Relaxed structures from a DFT study of interstitial Li at the P core of the 90° Shockley partial in InP (F-43m)

They can include metastable forms and reference structures, such as a clean host or a free molecule. Learned potentials proposed many of the starting structures, and made any amorphous part.

The defect in the dipole's cell (In288LiP288, charge -2, net moment 1 μB), relaxed in r2SCAN:
577
Lattice="20.4103 -20.5032 0.021 22.9027 20.5032 -0.0398 0 0 16.707" pbc="T T T"
P 21.229 -17.532 0.039
In 23.622 -16.669 0.03
P 16.275 -14.112 0.034
P 23.512 -14.111 0.014
In 18.695 -13.257 0.027
P 11.425 -10.654 0.035
P 18.665 -10.692 0.014
In 13.849 -9.795 0.01
In 21.078 -9.838 0.005
In 8.945 -6.377 0.026
P 37.653 -3.863 0.029
P 8.849 -3.822 0.028
In 3.969 -2.994 0.028
P 39.784 -0.449 0
In 8.194 0.399 0.044
P 36.837 2.915 0.048
In 39.274 3.821 0.023
P 24.61 6.397 -0.019
P 31.929 6.38 0.02
P 17.441 6.456 -0.013
In 27.038 7.224 -0.014
In 19.834 7.291 -0.02
In 34.339 7.271 0.002
P 19.835 9.843 -0.011
P 27.059 9.793 -0.009
In 15.03 10.672 0.007
In 22.237 10.685 -0.014
In 29.473 10.663 0.006
P 14.981 13.222 0.048
P 22.181 13.24 -0.008
P 29.438 13.229 -0.006
In 17.364 14.091 -0.001
In 24.587 14.088 -0.011
P 24.464 16.644 -0.011
In 19.624 17.498 -0.003
In 32.96 -2.964 0.098
P 3.576 -0.452 0.098
In 37.361 0.332 0.069
In 1.161 0.42 0.053
In 31.958 3.81 0.053
P 32.716 -0.411 0.188
In 14.54 0.599 0.191
Li 34.518 1.055 1.086
In 12.057 0.597 1.465
P 12.743 -3.725 1.935
In 25.399 0.364 1.884
In 12.664 -6.304 2.039
P 27.135 -3.898 2.04
In 29.518 -3.052 2.048
P 29.772 -0.506 2.026
P 22.92 -0.44 2.047
P 25.745 2.933 2.031
P 11.432 3.041 2.014
In 28.227 3.713 2.008
In 6.765 3.892 2.041
In 13.793 3.947 2.039
P 28.268 6.312 2.049
In 9.073 7.285 2.024
P 17.629 -17.52 2.139
In 20.036 -16.662 2.126
P 19.915 -14.105 2.112
P 27.092 -14.065 2.068
In 15.055 -13.259 2.128
In 22.319 -13.254 2.101
P 15.038 -10.681 2.108
P 22.274 -10.699 2.091
P 29.453 -10.678 2.061
In 31.864 -9.876 2.065
In 10.211 -9.773 2.128
In 17.464 -9.825 2.104
In 24.673 -9.838 2.085
P 17.504 -7.26 2.102
P 24.687 -7.29 2.077
P 31.84 -7.34 2.055
P 10.224 -7.185 2.114
In 19.929 -6.408 2.088
In 27.084 -6.439 2.067
In 34.187 -6.385 2.141
P 5.227 -3.832 2.127
P 20.07 -3.85 2.089
In 22.495 -2.973 2.057
In 15.268 -2.93 2.057
In 36.494 -2.947 2.121
P 36.084 -0.456 2.117
P 15.897 -0.444 2.11
In 18.268 0.429 2.093
In 40.893 0.431 2.111
P 4.404 2.969 2.092
P 18.513 2.987 2.068
In 20.912 3.851 2.062
P 21.006 6.412 2.069
P 35.524 6.357 2.101
P 13.845 6.481 2.066
In 30.685 7.21 2.111
In 16.245 7.285 2.073
In 23.413 7.265 2.067
P 16.237 9.831 2.084
P 23.437 9.826 2.075
P 30.706 9.798 2.093
In 18.629 10.686 2.076
In 25.85 10.676 2.075
P 18.57 13.236 2.082
P 25.812 13.239 2.08
In 20.963 14.087 2.08
In 28.226 14.111 2.086
P 20.835 16.638 2.083
In 23.224 17.498 2.074
P 22.889 20.048 2.084
P 34.108 -3.823 2.207
In 7.647 -2.925 2.156
In 4.811 0.424 2.162
P 33.082 2.843 2.211
In 35.631 3.784 2.181
P 7.26 -0.384 2.268
In 32.136 0.337 2.63
P 12.318 -0.424 3.853
In 30.642 -6.593 4.149
P 30.61 -4.077 4.098
In 26.05 -3.003 4.138
In 11.638 -2.888 4.094
P 26.324 -0.451 4.129
In 21.767 0.432 4.149
In 28.689 0.426 4.082
In 37.322 0.419 4.111
P 14.929 2.975 4.111
P 22.099 2.983 4.144
In 17.317 3.84 4.147
In 24.534 3.825 4.109
In 10.275 3.938 4.114
P 24.625 6.395 4.142
P 10.265 6.48 4.113
In 27.051 7.237 4.125
P 12.642 9.836 4.148
P 21.235 -17.529 4.214
In 23.633 -16.671 4.203
P 16.3 -14.091 4.212
P 23.511 -14.117 4.19
In 25.905 -13.261 4.174
In 18.714 -13.243 4.201
P 11.416 -10.681 4.211
P 18.677 -10.685 4.189
P 25.85 -10.711 4.169
In 28.248 -9.88 4.155
In 13.83 -9.774 4.189
In 21.088 -9.834 4.18
P 21.12 -7.278 4.173
P 28.231 -7.344 4.151
P 13.85 -7.189 4.161
In 16.299 -6.368 4.187
In 23.523 -6.409 4.161
In 9.024 -6.248 4.205
P 23.641 -3.857 4.153
P 37.678 -3.868 4.19
P 16.412 -3.805 4.189
P 9.064 -3.642 4.213
In 3.939 -3.002 4.204
In 18.877 -2.965 4.169
P 3.561 -0.457 4.2
P 19.335 -0.433 4.225
P 39.752 -0.435 4.202
In 1.155 0.422 4.198
In 14.714 0.401 4.187
P 29.374 2.918 4.173
P 36.918 2.975 4.232
P 7.885 3.099 4.15
In 39.327 3.852 4.193
P 31.888 6.32 4.219
P 17.408 6.401 4.158
In 34.31 7.235 4.198
In 12.66 7.298 4.153
In 19.805 7.26 4.155
P 19.82 9.817 4.162
P 27.085 9.815 4.152
In 15.036 10.676 4.162
In 22.221 10.672 4.162
In 29.501 10.713 4.17
P 14.992 13.22 4.174
P 22.169 13.228 4.168
P 29.507 13.296 4.167
In 17.374 14.089 4.172
In 24.572 14.08 4.166
P 24.44 16.635 4.167
In 19.637 17.516 4.172
In 31.886 3.731 4.31
In 32.906 -3.12 4.359
In 8.375 0.582 4.395
P 32.21 -0.652 5.059
In 10.857 0.588 5.659
P 30.138 -0.67 5.898
P 29.449 -10.688 6.246
In 27.094 -6.463 6.243
P 20.072 -3.853 6.25
P 27.158 -3.914 6.23
In 29.559 -3.165 6.184
In 22.495 -2.984 6.244
P 36.19 -0.446 6.21
In 25.276 0.455 6.24
P 11.443 3.037 6.177
P 18.488 2.984 6.241
P 25.689 2.994 6.234
In 20.9 3.84 6.227
In 13.832 3.863 6.215
In 28.134 3.851 6.216
P 13.841 6.419 6.222
P 21.001 6.403 6.24
P 28.234 6.409 6.244
In 9.071 7.272 6.214
In 16.23 7.272 6.242
In 23.413 7.251 6.23
P 16.229 9.823 6.248
P 23.433 9.813 6.245
In 18.625 10.674 6.25
In 25.847 10.659 6.24
P 25.802 13.221 6.248
In 28.213 14.09 6.248
P 17.635 -17.516 6.325
In 20.041 -16.663 6.308
P 19.915 -14.104 6.293
P 27.088 -14.075 6.276
In 22.32 -13.255 6.28
In 15.078 -13.227 6.297
P 15.05 -10.659 6.273
P 22.275 -10.697 6.271
In 31.852 -9.874 6.263
In 10.213 -9.775 6.297
In 17.474 -9.818 6.275
In 24.673 -9.836 6.254
P 17.514 -7.259 6.261
P 24.689 -7.285 6.25
P 31.838 -7.34 6.258
P 10.225 -7.187 6.291
In 34.227 -6.502 6.307
In 19.936 -6.407 6.26
In 12.663 -6.305 6.273
P 5.203 -3.86 6.281
P 12.732 -3.721 6.275
In 36.495 -2.994 6.273
In 7.611 -2.932 6.278
In 15.234 -2.912 6.3
P 7.006 -0.442 6.325
P 22.882 -0.442 6.255
In 4.64 0.414 6.321
In 18.106 0.438 6.298
In 40.912 0.436 6.283
P 4.39 2.972 6.278
In 35.675 3.836 6.321
In 6.763 3.879 6.266
P 35.565 6.402 6.281
In 30.671 7.244 6.285
P 30.701 9.822 6.265
P 18.572 13.224 6.255
In 20.963 14.088 6.258
P 20.839 16.642 6.261
In 23.227 17.506 6.261
P 22.925 20.062 6.269
P 34.175 -3.968 6.367
P 15.646 -0.375 6.413
P 33.247 2.937 6.386
In 33.82 0.439 6.723
P 10.583 -0.441 8.032
In 29.07 0.421 8.096
P 26.581 -0.438 8.227
In 25.899 -13.212 8.349
P 25.865 -10.666 8.345
In 28.269 -9.838 8.333
P 28.278 -7.292 8.333
P 13.883 -7.236 8.338
In 30.681 -6.47 8.34
In 23.532 -6.405 8.341
P 30.728 -3.923 8.305
P 16.464 -3.845 8.346
P 23.666 -3.845 8.331
In 18.907 -2.985 8.346
In 26.075 -2.969 8.31
In 11.265 -2.91 8.268
P 19.332 -0.45 8.341
In 21.732 0.444 8.329
In 37.313 0.356 8.35
P 7.941 2.973 8.332
P 22.068 2.991 8.33
P 29.395 2.962 8.27
P 15.011 3.11 8.328
In 10.3 3.89 8.276
In 17.384 3.916 8.334
In 24.492 3.856 8.322
P 10.26 6.436 8.295
P 24.6 6.413 8.334
P 17.44 6.462 8.335
In 12.66 7.25 8.31
In 19.836 7.291 8.333
In 27.021 7.255 8.339
P 12.649 9.788 8.313
P 19.833 9.842 8.341
P 27.052 9.816 8.343
In 15.04 10.641 8.348
In 22.237 10.681 8.339
P 22.179 13.237 8.345
P 29.437 13.235 8.345
In 17.373 14.069 8.344
In 24.586 14.083 8.343
P 24.463 16.639 8.345
In 19.625 17.5 8.349
P 21.239 -17.53 8.398
In 23.629 -16.666 8.386
P 16.286 -14.099 8.39
P 23.518 -14.107 8.369
In 18.702 -13.245 8.381
P 11.414 -10.677 8.39
P 18.671 -10.682 8.368
In 13.837 -9.807 8.368
In 21.085 -9.828 8.359
P 21.122 -7.268 8.352
In 8.945 -6.374 8.381
In 16.321 -6.399 8.355
P 37.667 -3.89 8.363
P 8.849 -3.82 8.381
In 3.969 -2.996 8.383
P 39.747 -0.449 8.362
In 1.167 0.42 8.417
In 8.196 0.398 8.398
P 36.896 2.925 8.393
In 31.882 3.768 8.411
In 39.3 3.838 8.375
P 31.886 6.352 8.371
In 34.313 7.237 8.371
In 29.471 10.671 8.355
P 14.997 13.182 8.382
In 33.108 -3.072 8.496
P 3.58 -0.454 8.455
In 14.541 0.6 8.546
P 33.824 -0.67 9.029
In 12.058 0.596 9.82
P 12.743 -3.724 10.289
P 29.935 -0.509 10.254
P 35.967 -0.525 10.322
In 25.366 0.431 10.337
P 27.088 -14.069 10.422
P 22.28 -10.692 10.444
P 29.447 -10.69 10.417
In 31.859 -9.907 10.417
In 24.679 -9.829 10.436
P 31.843 -7.377 10.409
P 24.702 -7.276 10.428
In 19.929 -6.407 10.442
In 27.103 -6.433 10.415
In 12.664 -6.303 10.393
P 27.191 -3.879 10.396
P 20.075 -3.847 10.441
In 29.589 -3.056 10.381
In 22.502 -2.972 10.418
In 15.266 -2.928 10.413
P 22.919 -0.431 10.398
P 4.403 2.966 10.449
P 11.432 3.039 10.368
P 18.51 2.993 10.425
P 25.709 2.98 10.396
In 28.166 3.809 10.385
In 6.764 3.889 10.395
In 13.794 3.945 10.393
In 20.909 3.858 10.431
P 35.512 6.294 10.445
P 21.004 6.417 10.428
P 28.246 6.379 10.416
P 13.845 6.479 10.421
In 9.07 7.274 10.378
In 16.247 7.28 10.429
In 23.414 7.265 10.435
P 16.237 9.825 10.443
P 23.436 9.825 10.434
P 30.703 9.815 10.444
In 18.628 10.681 10.433
In 25.849 10.676 10.44
P 18.568 13.232 10.44
P 25.811 13.239 10.438
In 20.961 14.083 10.435
In 28.225 14.11 10.441
P 20.832 16.635 10.436
In 23.221 17.496 10.429
P 22.876 20.046 10.438
P 17.64 -17.521 10.491
In 20.042 -16.66 10.483
P 19.919 -14.103 10.465
In 15.028 -13.28 10.476
In 22.322 -13.249 10.455
P 15.032 -10.696 10.461
In 10.212 -9.771 10.48
In 17.457 -9.831 10.458
P 17.504 -7.263 10.456
P 10.225 -7.184 10.467
In 34.222 -6.525 10.515
P 5.227 -3.833 10.482
In 36.506 -3.017 10.463
In 7.646 -2.926 10.51
P 15.896 -0.442 10.468
In 4.813 0.422 10.517
In 18.264 0.435 10.458
In 40.875 0.427 10.46
P 33.037 2.86 10.531
In 35.566 3.679 10.47
In 30.678 7.232 10.462
P 34.173 -4.002 10.599
P 7.263 -0.385 10.622
In 32.284 0.378 10.716
P 12.317 -0.423 12.209
In 28.774 0.431 12.3
P 30.624 -4.096 12.445
In 11.637 -2.888 12.448
In 37.225 0.386 12.431
P 23.509 -14.117 12.543
In 18.703 -13.251 12.549
In 25.903 -13.262 12.528
P 18.675 -10.69 12.54
P 25.847 -10.712 12.522
In 28.244 -9.881 12.509
In 13.831 -9.775 12.538
In 21.086 -9.835 12.532
P 21.124 -7.277 12.523
P 28.228 -7.344 12.506
P 13.852 -7.189 12.513
In 30.642 -6.61 12.494
In 16.3 -6.368 12.54
In 23.528 -6.404 12.513
P 23.657 -3.851 12.503
P 16.415 -3.804 12.542
In 18.881 -2.963 12.524
In 26.068 -2.992 12.485
P 26.401 -0.443 12.485
P 39.699 -0.445 12.532
In 1.152 0.42 12.546
In 14.712 0.403 12.544
In 21.785 0.432 12.527
P 29.367 2.932 12.484
P 14.929 2.976 12.467
P 22.099 2.984 12.509
P 36.887 2.951 12.547
P 7.885 3.097 12.505
In 17.317 3.842 12.507
In 24.535 3.822 12.517
In 39.3 3.832 12.526
In 10.274 3.935 12.469
P 17.407 6.403 12.519
P 24.626 6.393 12.513
P 10.263 6.475 12.467
In 27.051 7.239 12.523
In 34.316 7.226 12.528
In 12.659 7.292 12.509
In 19.803 7.262 12.517
P 12.641 9.827 12.507
P 19.817 9.82 12.523
P 27.084 9.816 12.521
In 15.043 10.644 12.541
In 22.22 10.671 12.522
In 29.501 10.714 12.53
P 22.166 13.228 12.525
P 29.506 13.297 12.522
In 17.374 14.083 12.534
In 24.571 14.078 12.523
P 24.439 16.634 12.521
In 19.637 17.515 12.527
P 21.233 -17.531 12.572
In 23.631 -16.672 12.559
P 16.289 -14.106 12.557
P 11.419 -10.686 12.558
In 9.024 -6.248 12.558
P 37.677 -3.871 12.561
P 9.064 -3.642 12.566
In 3.938 -3.004 12.558
P 3.558 -0.459 12.552
P 19.348 -0.432 12.58
In 31.863 3.766 12.603
P 31.882 6.349 12.565
P 15.005 13.182 12.582
In 32.943 -3.177 12.663
In 8.375 0.581 12.75
P 32.267 -0.687 13.115
In 10.856 0.587 14.015
P 30.246 -0.701 14.05
In 29.545 -3.166 14.517
P 11.443 3.036 14.533
P 19.906 -14.109 14.643
P 27.087 -14.075 14.629
In 22.313 -13.259 14.633
In 15.083 -13.226 14.642
P 15.053 -10.658 14.623
P 22.27 -10.701 14.623
P 29.447 -10.687 14.6
In 31.85 -9.869 14.617
In 10.215 -9.776 14.643
In 17.477 -9.819 14.626
In 24.669 -9.837 14.606
P 17.517 -7.26 14.613
P 24.686 -7.287 14.602
P 31.826 -7.334 14.618
P 10.225 -7.188 14.642
In 19.939 -6.408 14.611
In 27.085 -6.444 14.592
In 12.664 -6.304 14.624
P 5.203 -3.861 14.635
P 20.078 -3.854 14.598
P 27.139 -3.899 14.59
P 12.732 -3.72 14.628
In 22.502 -2.98 14.599
In 36.472 -3.004 14.639
In 7.611 -2.933 14.632
P 22.94 -0.45 14.601
P 36.201 -0.446 14.617
In 40.894 0.434 14.6
P 25.724 2.947 14.604
P 4.39 2.972 14.632
P 18.489 2.982 14.598
In 20.903 3.836 14.594
In 28.181 3.767 14.594
In 35.674 3.847 14.636
In 6.763 3.879 14.62
In 13.831 3.864 14.571
P 13.84 6.42 14.581
P 21.002 6.401 14.599
P 28.255 6.351 14.613
P 35.572 6.412 14.623
In 23.413 7.25 14.596
In 30.674 7.24 14.642
In 9.07 7.273 14.567
In 16.23 7.269 14.608
P 16.231 9.819 14.63
P 23.433 9.812 14.604
P 30.703 9.82 14.622
In 18.623 10.68 14.611
In 25.848 10.658 14.606
P 18.569 13.232 14.622
P 25.802 13.22 14.606
In 20.962 14.089 14.614
In 28.214 14.089 14.604
P 20.837 16.642 14.616
In 23.225 17.509 14.613
P 22.914 20.063 14.612
P 17.607 -17.52 14.67
In 20.021 -16.668 14.66
In 34.208 -6.476 14.681
In 15.236 -2.912 14.653
P 7.005 -0.443 14.679
In 4.639 0.414 14.672
In 18.111 0.436 14.653
In 25.388 0.377 14.692
P 33.25 2.971 14.668
P 34.135 -3.932 14.754
P 15.65 -0.375 14.767
In 33.82 0.452 14.775
P 10.581 -0.442 16.387
In 30.192 0.395 16.393
In 11.265 -2.911 16.621
P 26.754 -0.485 16.621
P 29.55 2.898 16.614
In 10.3 3.895 16.63
P 10.26 6.441 16.649
In 25.894 -13.218 16.702
P 25.855 -10.674 16.697
In 28.258 -9.845 16.685
P 21.113 -7.279 16.705
P 28.246 -7.303 16.685
P 13.888 -7.227 16.69
In 30.639 -6.479 16.695
In 16.326 -6.395 16.706
In 23.522 -6.416 16.694
P 23.65 -3.867 16.684
P 30.638 -3.941 16.668
P 16.469 -3.842 16.697
In 18.913 -2.985 16.695
In 26.028 -2.904 16.667
P 19.348 -0.453 16.687
In 21.76 0.426 16.668
P 7.942 2.975 16.685
P 22.09 2.979 16.682
P 15.009 3.109 16.682
In 24.525 3.834 16.677
In 17.384 3.911 16.69
In 12.66 7.261 16.666
P 12.646 9.802 16.67
